MgNb₂Ni₃ (P4/mmm), +1.6% biaxial strain in the (001) plane, other dimensions held by r2SCAN → D(E) averaged from about 0.2 eV below to about 0.2 eV above EF 0.745 states/eV per atom, E_strained − E_unstrained 7.674 meV/atom, average in-plane normal stress (+ tensile, − compressive) 5.141 GPa
BeHg3TeS3 (R3m) by GAM (remark: doubtful: this method may have relaxed the cell to another structure than the given one) → atomic volume 28.1 Å^3/atom